DFT results

non-crystalline Si3N4 with 4.3 surface NH2 and 4.3 surface NH per square nanometer, reaction N-H* + MoCl5 → N-MoCl4* + HCl at a full inhibitor layer of 2,2,6,6-tetramethyl-3,5-heptanedione (enol) (bound by Hthd + NH2* → C11H19O2* + NH3; 1.7 per nm²), less one molecule per cell,, cell footprint 1.16 nm², gas pressure set to 10 Pa | transition-state theory on optB88-vdW//r2SCAN+rVV10 (remark: not checked against measurements; its edge-sharing tetrahedra may be unusually reactive; one patch of a glass that a learned potential made; the reference layer relaxed to a lower form; the slab has a lower form; with estimated vibrations) | Arrhenius-form activation energy for release of the gaseous product from the surface at 400 °C 0.85 eV | log10 of the desorption rate constant of the gaseous product in s⁻¹ at 400 °C 9.7
amorphous Ta2O5 with 4.7 OH/nm², reaction C4H12NOSi* + H2O → C4H13NOSi + OH* at a full inhibitor layer of bis(dimethylamino)dimethylsilane (bound by SiMe2(NMe2)2 + H* → SiC4H12N* + C2H7N; 3.1 per nm²), cell footprint 1.27 nm², gas pressure set to 10 Pa | transition-state theory on ωB97M-V//r2SCAN+rVV10 (remark: r2SCAN+rVV10 missed its lab check on layers' densities and losses; one patch of a glass that a learned potential made; the slab has a lower form) | Arrhenius-form activation energy for release of the gaseous product from the surface at 250 °C 0.58 eV | log10 of the desorption rate constant of the gaseous product in s⁻¹ at 250 °C 12.5